Calculated properties

Calculations on the band of the rock of CH3 bonded to C (mixed with the rock of CH2 bonded to C and N; the 2nd highest in wavenumber of 3 such; one mode per cell) at the reacting site after the step Ge-H* + Hf(NEtMe)4 → Ge-Hf(NEtMe)3* + HNEtMe on H–Ge(100)(2×1) with one Ge–H bond per dimer atom (1.3 nm² cell) with rev-vdW-DF2 (remark: not checked against measurements; the product may have lower forms) yield an IR band intensity per simulation cell (electric field along the surface normal) of 0.3 km/mol.
With HSE06 ΔSCF on r²SCAN+rVV10 geometries, we obtain for an O atom (in CO; bonded to C) of reacted CO (inserted into a surface Si-Si bond) on bare Si(111), with adatoms and rest atoms (2×2) (coverage 0.65 per nm²) (remark: the real surface's full reconstruction is left out; other products may be lower; less sure, as electrons probably drifted into a level that the hole pulls down) a binding energy E_b of the oxygen 1s level with respect to the vacuum level of the surface without adsorbates (calibrated to one measured line) of 535.87 eV.
With HISS, we obtain for an O vacancy with added F near the interface of Hf₀.₅Zr₀.₅O₂/SiO₂ on Si(001) (0.1 Å into the amorphous Hf0.5Zr0.5O2 from interface 2, the first interface of SiO2 with Hf0.5Zr0.5O2) (remark: one site in one model; not checked against measurements) an energy required to remove F as a free atom with E_F at the bottom of the Si conduction band of 5.46 eV.
With DFT-r2SCAN, we obtain for Ca migration by the vacancy mechanism in Al (Fm-3m) (on Al's site, paired with a vacancy of Al) a Ca magnetic moment in the lowest-energy configuration of 0 μ_B, a ΔV_rel (ground state) of 13.1 Å3 and a shortest Ca-Al distance in the lowest-energy state of 2.89 angstrom.